crystal	case	method	remark	mean bond length in cation layer 1 (counted from the face with the higher vacuum level) [Å]	mean bond length in cation layer 2 (counted from the face with the higher vacuum level) [Å]	mean bond length in cation layer 3 (counted from the face with the higher vacuum level) [Å]	mean bond length in cation layer 4 (counted from the face with the higher vacuum level) [Å]	mean bond length in cation layer 5 (counted from the face with the higher vacuum level) [Å]
unsupported 5-cation-layer Hf$_{0.5}$Zr$_{0.5}$O$_2$ (111) slab cleaved from the centrosymmetric orthorhombic Pbcn phase	indices defined for lattice constants 4.9, 5.7, 5.2 Å, hafnium and zirconium occupying alternate planes, double-sided adsorption with 1 HF per side in a 48 Å² cell	r2SCAN+rVV10	not checked against measurements; it may have no barrier to the lower form; sensitive to the arrangement of H; only metastable	2.059	2.090	2.088	2.089	2.061